Computed values

Ba2Ir2CuRhB4 (C222) by PET-OMat-S (machine-learned potential) -> lowest zone-centre optic mode frequency (negative when imaginary) 68.68 cm^-1